formula & symmetry & system & method & softest optical mode frequency at q = 0 (negative if unstable) [cm-1] \\
\hline
InGa3N2As2 & R3m & - & PBEsol & 28.71 \\
hexagonal yttrium niobium nitride YNbN$_2$ & P6$_3$/mmc, No. 194 & (0001)-plane biaxial strain: +4.5% & r²SCAN & 105.3 \\
orthorhombic intermetallic Pd$_3$Cu$_5$ & Cmmm, No. 65 & [001] axis strained by +2.4%, remaining dimensions unchanged & r²SCAN & 62.70 \\
Pd3Zn & Pm-3m & +0.75% biaxial strain in the (001) plane & PBEsol & 135.6 \\